With DFT-HSE06, we obtain for calcite-type GaBO3 an electronic permittivity of 3.36, a refractive index of 1.83, a birefringence of 0.089, a reflectance below the gap of 0.086 and an electronic polarisability of 4.50 Å³ per formula unit.